| crystal | space group | case | theory | remark | result |
|---|---|---|---|---|---|
| amorphous Ga-Zn-O with Ga:Zn = 5:1 | - | Ga atom (neighbours O at 1.85, 1.86, 1.89, 1.94 and 2.25 Å; nearest metal Ga at 2.91 Å), undefected host, quenched structure no. 5 | r²SCAN ΔSCF | not checked against measurements; a learned potential made the glass | Ga 2p XPS binding energy shift vs. the mean over Ga atoms in the defect-free film 0.13 eV |
| amorphous In-Ga-O with In:Ga = 1:2 | - | Ga atom (with a share of the trapped electrons; neighbours O at 1.87, 1.89 and 1.91 Å; nearest metal In at 2.67 Å; 1.78 Å from the defect) at an O vacancy (charge 0; the missing O was bonded to 1 In and 2 Ga; nearest metals In at 1.7 Å, Ga at 1.8 Å, Ga at 2.8 Å, Ga at 3.1 Å and In at 3.3 Å) | r²SCAN ΔSCF | not checked against measurements; a learned potential made the glass; includes a lasting rearrangement of the glass | Ga 2p XPS binding energy shift vs. the mean over Ga atoms in the defect-free film -0.42 eV |
| beta-Ga2O3 | C2/m | S on O's site next to interstitial Ga, charge +3, on the Ga site with 4 O at 1.84 to 1.87 Å and the O site with 3 Ga at 1.84 to 1.94 Å, atom: Ga with 4 O at 1.75 to 1.90 Å and 1 Ga at 2.60 Å, part of the defect | r²SCAN ΔSCF | such values missed their lab check, which had only other elements | Ga 2p XPS chemical shift vs. the mean of all gallium sites in the defect-free crystal 1.72 eV; Ga 2p BE shift due to initial-state effects, relative to the pristine bulk value averaged over Ga sites 1.88 eV; final-state contribution to the Ga 2p core-level shift relative to the average over Ga sites in the perfect crystal -0.16 eV |